DFT results

r²SCAN predicts that CoIr3 (No. 194) has a unscreened plasma energy of free electrons of 5.65 eV, a plasmonic quality −ε1/ε2 at 633 nm of 0.26, a sunlight absorbed by an opaque piece of 29 %, a daylight through a 10 nm film of 10 %, a width of hyperbolic range of 0.00 eV and a mean interband ε2 from 800 to 2500 nm of 67. r²SCAN predicts that MnCo2AuN (No. 123) has an elastic constant (C11) of 324 GPa, an elastic constant (C12) of 143 GPa, an elastic constant (C13) of 113 GPa, an elastic constant (C33) of 303 GPa, an elastic constant (C44) of 73.8 GPa and an elastic constant (C66) of 97.4 GPa. HSE06 gives LiPb2InO6 (No. 146) a calculated least direct gap of 1.68 eV, a calculated band gap with spin-orbit coupling of 1.64 eV and a calculated least direct gap with spin-orbit coupling of 1.67 eV. r²SCAN+rVV10 gives C16H22La2O14P4 (No. 2) a bulk modulus of 34 GPa.